Within DFT (PBEsol), NiPd8Sr3 (space group R3m, #160) is found to have a shear modulus μ of 39 GPa and an elastic modulus of 104 GPa. NbV5Hg2 (space group P-4m2) was studied in r2SCAN meta-GGA, where its crystal density equals 9.62 g/cm^3, its energy relative to competing phases equals 148 meV/atom, its atomisation energy per atom equals 3.72 eV per atom and its total density of states (TDOS) at E_F equals 0.74 per eV per atom. MoSe5TiV (space group P-1, #2) was studied in r²SCAN+rVV10, where its crystal density equals 6.04 g/cm^3, its energy relative to competing phases equals 41 meV/atom, its atomisation energy per atom equals 4.68 eV per atom and its total density of states (TDOS) at E_F equals 0.23 per eV per atom. AlFe7 (space group R-3m, #166) was studied in r2SCAN meta-GGA, where its crystal density equals 7.24 g/cm^3, its energy relative to competing phases equals 21 meV/atom, its atomisation energy per atom equals 4.62 eV per atom and its total density of states (TDOS) at E_F equals 0.54 per eV per atom. FeMn2O6W (space group P1, #1) was studied in r²SCAN+U, where its net spin moment equals 0.00 μB per atom. Within r²SCAN+rVV10, AsCoFMn (space group R-3m, #166) is found to have a crystal density of 5.47 g/cm^3, an energy relative to competing phases of 302 meV/atom, an atomisation energy per atom of 4.08 eV per atom and a total density of states (TDOS) at E_F of 0.11 per eV per atom. BaMn2O14Si4Sr2 (space group C2, #5) was studied in r²SCAN+U, where its crystal density equals 4.28 g/cm^3 and its energy relative to competing phases equals -5 meV/atom. FeMnO6Ru (space group P312, #149) was studied in r²SCAN+U, where its crystal density equals 5.65 g/cm^3 and its energy relative to competing phases equals 18 meV/atom.